First-principles data

1. unsupported (101) nanosheet comprising 8 cationic layers of orthorhombic Pca21-Hf<sub>0.5</sub>Zr<sub>0.5</sub>O<sub>2</sub>, polar axis c, Hf and Zr in alternate planes, at +1.5% biaxial strain, with 1 × (OH⁻ added on the positive face and H⁺ added on the negative face) per 38 Å² cell: r2SCAN+rVV10 (remark: not checked against measurements) relaxation of the metal-layer spacing d_7,8 compared with the bulk crystal (first layer on the positive side of the polarization) -11.4 %
2. a free-standing (101) film of 8 cation layers cut from polar orthorhombic (Pca21) ZrO2, polar axis c, 1×2 cell, with 3 × (F⁻ added on the positive face and O replaced by F on the negative face) per 74 Å² cell: r2SCAN+rVV10 (remark: not checked against measurements) relaxation of the metal-layer spacing d_7,8 compared with the bulk crystal (first layer on the positive side of the polarization) -6.8 %